Simulation summary

When AlGaAsSb in Pmc2<sub>1</sub> ((100) in-plane biaxial strain of +1%) is calculated with hybrid DFT (HSE06), the maximum first-shell bond length around antimony is 2.671 Å and the lattice strain Δd/d<sub>0</sub> of the (100) planes is -0.545 %. We ran DFT (r2SCAN) on TlCaSbBr<sub>2</sub>Cl<sub>4</sub> in C2 (uniaxial [001] strain of -3%) and found that its maximum first-shell bond length around antimony is 2.821 Å and its average Poisson strain is 0.763 %.